monoclinic zirconium disulphide (ZrS2) [P21/c], -1.6% biaxial strain in the (010) plane | DFT (PBEsol) | longest center-to-vertex distance in the S coordination polyhedron: 2.652 Å | lattice strain Δd/d0 of the (010) planes: 1.206 %